Simulation summary

According to HSE, vacant N site near the junction of Si4O5N2 with the (001) surface of Si (d = 3.7 Å from interface 2 into a-Si4O5N2, local coordination 3 × Si) (remark: one site in one model) has a net spin moment of the cell at charge -1 of 0.00 μ_B and a shortest Si-Si distance across the vacancy in charge state -1 of 2.38 Å.
At the HSE level, free-standing 2H-MoS2 monolayer containing Re_Mo beside V_S (remark: the spin is unsure; such sites, shapes and spins missed their lab check) shows an overall spin moment when the charge is -1 of 2 μ_B.
At the HSE level, Mo vacancy (V_Mo) in an unsupported MoSi2N4 monolayer (remark: such sites, shapes and spins missed their lab check) shows an overall spin moment when the charge is 0 of 0.0 μ_B, an overall spin moment when the charge is -1 of 1 μ_B and an overall spin moment when the charge is -2 of 2 μ_B.
At the HSE level, an H atom in an interstitial position near the boundary between orthorhombic Hf0.5Zr0.5O2(100) and amorphous SiO2 (4.1 Å into the orthorhombic Hf0.5Zr0.5O2 from interface 2, bonded to 1 O at charge +1, bonded to 1 Hf + 2 Zr at charge -1) (remark: one site in one model; the H stays a proton, with its electrons on the stack's own atoms) shows a net spin moment of the cell at charge 0 of 1 μ_B, a d(H–O), shortest bond of the H atom, q = 0 of 1.004 Å, an intrinsic atomic orbital (IAO) partial charge of H in charge state 0 of 0.29 e and a largest atomic Hirshfeld spin population, on Zr, charge state 0 of 0.30 μ_B.
According to HSE, a single Pt adatom on a suspended As monolayer with the buckled hexagonal structure (remark: the same atoms are lower as another defect; such sites, shapes and spins missed their lab check) has an overall spin moment when the charge is +1 of 1 μ_B, a distance from Pt to the nearest As atom, charge state q = +1 of 2.38 Å, a Pt height above the top atomic layer in charge state +1 of 1.41 Å, a Bader charge on Pt (q = +1) of -0.21 e, an overall spin moment when the charge is 0 of 0.0 μ_B and a distance from Pt to the nearest As atom, charge state q = 0 of 2.32 Å.
At the HSE level, substitutional Sn on the Ge site in a freestanding puckered GeS monolayer (remark: such sites, shapes and spins missed their lab check) shows an overall spin moment when the charge is 0 of 0.0 μ_B, a distance from Sn to the nearest S atom, charge state q = 0 of 2.60 Å, a Bader charge on Sn (q = 0) of 1.05 e, an overall spin moment when the charge is -1 of 1 μ_B, a distance from Sn to the nearest S atom, charge state q = -1 of 2.57 Å and a Bader charge on Sn (q = -1) of 1.03 e.
According to HSE, an N vacancy near the interface of Si3N4 on the polar faces of GaN (4.0 Å into the amorphous Si3N4 from interface 2, the N face, (000-1), of GaN against Si3N4, at a site bonded to 3 Si) (remark: one site in one model) has a net spin moment of the cell at charge +1 of 0.00 μ_B and a shortest Si-Si distance across the vacancy in charge state +1 of 2.57 Å.
According to HSE, a Ga vacancy near the interface of Al2O3 on GaN(0001) (0.8-Å depth in GaN relative to interface 1, (0001) (Ga-polar) GaN face adjoining Al2O3, bonded to 3 N plus 1 O atoms) (remark: one site in one model) has a net spin moment of the cell at charge -2 of 1 μ_B, a shortest N-N distance across the vacancy in charge state -2 of 3.46 Å and a largest atomic Hirshfeld spin population, on N, charge state -2 of 0.75 μ_B.
At the HSE level, Se_N in free-standing monolayer h-BN (remark: such sites, shapes and spins missed their lab check) shows an overall spin moment when the charge is +1 of 0.0 μ_B, a distance from Se to the nearest B atom, charge state q = +1 of 2.00 Å, a Bader charge on Se (q = +1) of -0.91 e, an overall spin moment when the charge is 0 of 1 μ_B, a distance from Se to the nearest B atom, charge state q = 0 of 2.05 Å and a Bader charge on Se (q = 0) of -0.91 e.
At the HSE level, an O vacancy with added S near the interface of amorphous Al2O3 on amorphous InGaZnO4 (0.2 Å into the amorphous InGaZnO4 from interface 1) (remark: one site in one model) shows a net spin moment of the cell at charge +4 of 0.00 μ_B, a d(S–O), shortest bond of the S atom, q = +4 of 1.56 Å and an intrinsic atomic orbital (IAO) partial charge of S in charge state +4 of 1.00 e.
According to HSE06+D3(BJ), an O dangling bond (backed by two Hf) near the interface of amorphous HfO2 on monolayer MoS2 (1.2 Å into the amorphous HfO2 from interface 1) (remark: one site in one model) has a net spin moment of the cell at charge 0 of 1 μ_B, a d(O–Hf), shortest bond of the O atom, q = 0 of 2.145 Å, an intrinsic atomic orbital (IAO) partial charge of O in charge state 0 of -0.50 e and a largest atomic Hirshfeld spin population, on O, charge state 0 of 0.82 μ_B.
According to HSE, N-decorated O vacancy near the interface of amorphous Al2O3 on amorphous In3GaZn2O8 (0.4 Å from interface 1 on the amorphous Al2O3 side) (remark: one site in one model) has a net spin moment of the cell at charge +1 of 0.00 μ_B, a d(N–O), shortest bond of the N atom, q = +1 of 1.561 Å and an intrinsic atomic orbital (IAO) partial charge of N in charge state +1 of -0.68 e.
At the HSE level, interstitial H near the interface of amorphous HfO2 on amorphous InGaZn4O7 (5.8 Å into the amorphous InGaZn4O7 from interface 1, bonded to 1 O at charge +1, bonded to 1 In at charge -1) (remark: one site in one model) shows a net spin moment of the cell at charge +1 of 0.00 μ_B, a d(H–O), shortest bond of the H atom, q = +1 of 0.969 Å and an intrinsic atomic orbital (IAO) partial charge of H in charge state +1 of 0.37 e.
According to HSE, sulfur adatom on a free-standing trigonal-prismatic (2H) WSe2 monolayer (remark: the same atoms are lower as another defect; such sites, shapes and spins missed their lab check) has an overall spin moment when the charge is 0 of 0.0 μ_B, a distance from S to the nearest Se atom, charge state q = 0 of 2.09 Å, a S height above the top atomic layer in charge state 0 of 2.00 Å, a Bader charge on S (q = 0) of -0.41 e, an overall spin moment when the charge is -1 of 1 μ_B and a distance from S to the nearest Se atom, charge state q = -1 of 2.16 Å.
At the HSE level, N-decorated O vacancy near the interface of amorphous HfO2 on amorphous InGa3Zn2O8 (2.5 Å from interface 1 on the amorphous InGa3Zn2O8 side) (remark: one site in one model) shows a net spin moment of the cell at charge 0 of 1 μ_B, a d(N–Ga), shortest bond of the N atom, q = 0 of 1.872 Å, an intrinsic atomic orbital (IAO) partial charge of N in charge state 0 of -0.81 e and a largest atomic Hirshfeld spin population, on N, charge state 0 of 0.77 μ_B.
According to HSE, V_O near the SiO2/Si0.75Ge0.25(110) interface, Si0.75Ge0.25 strained to Si (d = 0.6 Å from interface 2 into a-SiO2, local coordination 2 × Si) (remark: one site in one model) has a net spin moment of the cell at charge 0 of 0.00 μ_B and a shortest Si-Si distance across the vacancy in charge state 0 of 2.42 Å.
According to HSE, a near-interface oxygen vacancy at SiO2/4H-SiC(1-100) (d = 4.6 Å from interface 2 into a-SiO2, local coordination 2 × Si) (remark: one site in one model) has a net spin moment of the cell at charge 0 of 0.00 μ_B and a shortest Si-Si distance across the vacancy in charge state 0 of 2.97 Å.
At the HSE level, interstitial H near the interface of monoclinic HfO2(001) on amorphous SiO2 (0.9 Å into the amorphous SiO2 from interface 1, bonded to 1 O at charge +1, bonded to 1 Si at charge -1) (remark: one site in one model) shows a net spin moment of the cell at charge +1 of 0.00 μ_B, a d(H–O), shortest bond of the H atom, q = +1 of 0.961 Å and an intrinsic atomic orbital (IAO) partial charge of H in charge state +1 of 0.40 e.
At the HSE level, vacant O site near the boundary between non-crystalline SiO2 and non-crystalline InGaZnO4 (model 2) (mixed Ga/In/Zn coordination (1/1/1), 2.3 Å inside a-InGaZnO4 from interface 1) (remark: one site in one model) shows a net spin moment of the cell at charge +1 of 1 μ_B, a shortest Zn-In internuclear distance across the vacancy with the defect in charge state +1 of 2.95 Å and a largest atomic Hirshfeld spin population, on In, charge state +1 of 0.28 μ_B.
According to HSE, H-decorated O vacancy near the interface of amorphous HfO2 on amorphous InGaZnO4 (2.4 Å from interface 1 on the amorphous InGaZnO4 side) (remark: one site in one model) has a net spin moment of the cell at charge +1 of 0.00 μ_B, a d(H–In), shortest bond of the H atom, q = +1 of 1.737 Å and an intrinsic atomic orbital (IAO) partial charge of H in charge state +1 of -0.19 e.
At the HSE level, vacant N site near the junction of Si3N4 with the (111) surface of Si (d = 1.2 Å from interface 2 into a-Si3N4, local coordination 3 × Si) (remark: one site in one model) shows a net spin moment of the cell at charge +1 of 0.00 μ_B and a shortest Si-Si distance across the vacancy in charge state +1 of 2.72 Å.
At the rev-vdW-DF2 on r2SCAN+rVV10 geometries level, one Ne atom on free-standing monolayer h-BN with a single B vacancy (in its physisorption well) shows a M_tot (spin) of 1 μ_B, a size of the largest atomic moment that opposes the main one (in its PAW sphere) of 0.38 μB and a size of the largest atomic moment (in its PAW sphere) of 0.52 μB.
At the HSE level, an O vacancy near the interface of SiO2 on Si3N4 (5.1 Å into the amorphous SiO2 from interface 1, at a site bonded to 2 Si) (remark: one site in one model) shows a net spin moment of the cell at charge 0 of 0.00 μ_B and a shortest Si-Si distance across the vacancy in charge state 0 of 2.48 Å.
At the HSE level, interstitial H near the interface of amorphous ZrO2 on amorphous Al2O3 (0.6 Å into the amorphous Al2O3 from interface 1, bonded to 1 O at charge +1, bonded to 1 Al + 1 Zr at charge -1) (remark: one site in one model) shows a net spin moment of the cell at charge +1 of 0.00 μ_B, a d(H–O), shortest bond of the H atom, q = +1 of 0.981 Å and an intrinsic atomic orbital (IAO) partial charge of H in charge state +1 of 0.38 e.
According to HSE, O vacancy with 2 added H atoms near the amorphous Al2O3/amorphous SiO2 interface (0.6 Å from interface 1 on the amorphous Al2O3 side) (remark: one site in one model) has a net spin moment of the cell at charge 0 of 0.00 μ_B.
At the HSE level, a Ga dangling bond (backed by three N) with added Cl near the interface of SiO2 on the polar faces of GaN (0.7 Å into the GaN from its (0001) gallium-face interface with SiO2 (interface 1)) (remark: one site in one model; the passivant also bonds to other atoms) shows a net spin moment of the cell at charge 0 of 0.00 μ_B, a d(Cl–Ga), shortest bond of the Cl atom, q = 0 of 2.336 Å and an intrinsic atomic orbital (IAO) partial charge of Cl in charge state 0 of -0.10 e.
According to HSE, V_N near the Al0.25Ga0.75N/GaN(0001) interface, with the Al0.25Ga0.75N pseudomorphic (GaN (0001) Ga-face against Al0.25Ga0.75N, interface 1, 1.6 Å into GaN, site bonded to 4 Ga) (remark: one site in one model) has a net spin moment of the cell at charge +3 of 0.00 μ_B and a shortest Ga-Ga distance across the vacancy in charge state +3 of 3.87 Å.
At the HSE level, V_O near the SiO2/Si0.5Ge0.5(001) interface, Si0.5Ge0.5 strained to Si (d = 0.3 Å from interface 1 into Si0.5Ge0.5, NN: 2 Si) (remark: one site in one model) shows a net spin moment of the cell at charge 0 of 0.00 μ_B and a shortest Si-Si distance across the vacancy in charge state 0 of 2.61 Å.
At the HSE level, a single-atom Ti adsorbate on the Se face of unsupported Janus 2H MoSSe monolayer (remark: the same atoms are lower as another defect; such sites, shapes and spins missed their lab check) shows an overall spin moment when the charge is +2 of 2 μ_B, a distance from Ti to the nearest Se atom, charge state q = +2 of 2.53 Å, a Ti height above the top atomic layer in charge state +2 of 1.63 Å, a Bader charge on Ti (q = +2) of 1.36 e, an overall spin moment when the charge is +1 of 3 μ_B and a distance from Ti to the nearest Se atom, charge state q = +1 of 2.62 Å.
According to HSE, a Si dangling bond (backed by three Si, a centre of the Pb family) near the interface of SiO2 on a Si(110) substrate (depth in Si = 1.0 Å, relative to interface 1) (remark: one site in one model) has a net spin moment of the cell at charge 0 of 1 μ_B, a nearest-neighbor distance of the Si atom, to Si, charge state 0 of 2.328 Å, an intrinsic atomic orbital (IAO) partial charge of Si in charge state 0 of -0.09 e and a largest atomic Hirshfeld spin population, on Si, charge state 0 of 0.57 μ_B.
According to r2SCAN+rVV10, a single B atom on freestanding 1L h-BN with one V_N defect (at the top of the barrier to passing through, sides of the relaxed defect inequivalent, one called upper) (remark: changing places with one of the sheet's atoms may be far easier) has a M_tot (spin) of 0.00 μ_B.
According to HSE, near-interface Al_In plus H in an a-HfO2/a-In3GaZn2O8 stack (1.5 Å from interface 1 on the amorphous In3GaZn2O8 side) (remark: one site in one model) has a net spin moment of the cell at charge 0 of 1 μ_B and a largest atomic Hirshfeld spin population, on O, charge state 0 of 0.35 μ_B.